DFT results

## A-La2O3, hydrogen in an interstitial position adjacent to a nitrogen substitutional on oxygen, charge +1, spin 1/2, on the O site with 6 La at a mean 2.73 Å, about C1 symmetry, nucleus: La with 6 O at 2.28 to 2.69 Å, 1 H at 2.52 Å and 1 N at 2.91 Å, 2.91 Å from the atom with the most spin
DD-PBE0 on HSE06 geometries results
remark: this charge is never the stable one; the isotropic part lacks core polarization
¹³⁹La Fermi contact hyperfine coupling: 1.86 MHz
anisotropic ¹³⁹La hyperfine coupling constant b (A∥ = a + 2b): 11.4 MHz

## ferroelectric orthorhombic HfO2, lanthanum substitutional on hafnium, charge +1, spin 1, about C1 symmetry, nucleus: La with 8 O at 2.28 to 3.03 Å, part of the defect, 4.7 Å from the atom with the most spin
r2SCAN on HSE06 geometries results
remark: a lower, rearranged state exists; the defect's images may have set the spin's place; the electron may be partly the host's own; the isotropic part lacks core polarization
¹³⁹La Fermi contact hyperfine coupling: 78.0 MHz
anisotropic ¹³⁹La hyperfine coupling constant b (A∥ = a + 2b): 23.2 MHz

## ordered Hf0.5Zr0.5O2 (Pc), hydrogen in an interstitial position adjacent to a lanthanum substitutional on hafnium, polar orthorhombic phase, Hf and Zr in alternate (001) planes, charge -1, spin 1/2, about C1 symmetry, nucleus: La with 8 O at 2.23 to 2.96 Å and 1 H at 2.46 Å, part of the defect, 3.43 Å from the atom with the most spin
DD-PBE0 on HSE06 geometries results
remark: hardly checked against measurements for such a metal; this charge is never the stable one; the isotropic part lacks core polarization
¹³⁹La Fermi contact hyperfine coupling: -8.25 MHz
anisotropic ¹³⁹La hyperfine coupling constant b (A∥ = a + 2b): 4.91 MHz